Calculated properties

With PBEsol, we obtain for Ag₂SrGe₂ in I4/mmm (at the lattice parameters of SrNi₂Ge₂) a bulk resistivity at room temperature of 7 μΩ-cm.

With r2SCAN, we obtain for ZrHfN in Pmn2₁ a bulk resistivity at room temperature of 33 μΩ-cm.

Calculations on Sn₂Al₃RuTi₃ in P6̄2m with PBEsol yield a bulk resistivity at room temperature of 105 μΩ-cm.

With PBEsol, we obtain for GaNb in Cmmm a bulk resistivity at room temperature of 15 μΩ-cm.

Calculations on MoNbSi in Ima2 with PBEsol yield a bulk resistivity at room temperature of 39 μΩ-cm.

With r2SCAN, we obtain for PdHfSc₂ in P4/mmm a bulk resistivity at room temperature of 60 μΩ-cm.

Calculations on In₂WTi₅ in I4/mmm with PBEsol yield a bulk resistivity at room temperature of 73 μΩ-cm.

Calculations on LaScC in Pmmn with PBEsol yield a bulk resistivity at room temperature of 114 μΩ-cm.

With PBEsol, we obtain for InZrY in I4mm a bulk resistivity at room temperature of 41 μΩ-cm.

With r2SCAN, we obtain for AlAuNb in P6̄m2 a bulk resistivity at room temperature of 71 μΩ-cm.

With PBEsol, we obtain for NiZrGe₂ in P4/nmm a bulk resistivity at room temperature of 26 μΩ-cm.

Calculations on Pd2Au in I4/mmm with r2SCAN yield a bulk resistivity at room temperature of 8 μΩ-cm.

Calculations on ordered CuGa₀.₅In₁.₅ in P4̄m2 with r2SCAN yield a bulk resistivity at room temperature of 6 μΩ-cm.

With r2SCAN, we obtain for Ga₂Sc₆O in Fm3̄m a bulk resistivity at room temperature of 79 μΩ-cm.

Calculations on AlZnAuSc in F4̄3m with PBEsol (remark: doubtful: two programs disagree under PBEsol) yield a bulk resistivity at room temperature of 22 μΩ-cm.

Calculations on Ti5MoAu2 in P-4m2 with r2SCAN yield a bulk resistivity at room temperature of 54 μΩ-cm.

With r2SCAN, we obtain for CuPdLaCa in F4̄3m a bulk resistivity at room temperature of 29 μΩ-cm.

With r2SCAN, we obtain for Ti3In2Al in P4/mmm a bulk resistivity at room temperature of 22 μΩ-cm.

With PBEsol, we obtain for W₂TaTi in Pmmm a bulk resistivity at room temperature of 15 μΩ-cm.

Calculations on AgZr₂Sc₂ in I4/mmm with r2SCAN yield a bulk resistivity at room temperature of 83 μΩ-cm.

With PBEsol, we obtain for Sn₂Ru₂LaY in P4mm a bulk resistivity at room temperature of 65 μΩ-cm.

Calculations on NbTaV in P3m1 with PBEsol yield a bulk resistivity at room temperature of 32 μΩ-cm.

With r2SCAN, we obtain for ordered Ta₀.₅Nb₀.₅Mo in P4/mmm a bulk resistivity at room temperature of 5 μΩ-cm.

Calculations on LaMgAuAg in R3m with PBEsol yield a bulk resistivity at room temperature of 21 μΩ-cm.

Calculations on SnCoSi in P2₁/m with r2SCAN yield a bulk resistivity at room temperature of 27 μΩ-cm.

With r2SCAN, we obtain for AlGa₂PtLa in Imm2 a bulk resistivity at room temperature of 28 μΩ-cm.

Calculations on AlCuNi₂ in P4/mmm with r2SCAN yield a bulk resistivity at room temperature of 9 μΩ-cm.

With PBEsol, we obtain for SrCd2Ag3 in P6/mmm a bulk resistivity at room temperature of 10 μΩ-cm.

Calculations on Zn₃Cu₂La in P6/mmm with r2SCAN yield a bulk resistivity at room temperature of 19 μΩ-cm.

Calculations on TaHfInC in P-3m1 with PBEsol yield a bulk resistivity at room temperature of 35 μΩ-cm.

With r2SCAN, we obtain for Al₄Co₂Rh in R3̄m a bulk resistivity at room temperature of 17 μΩ-cm.

With PBEsol, we obtain for VTaC in Cm a bulk resistivity at room temperature of 38 μΩ-cm.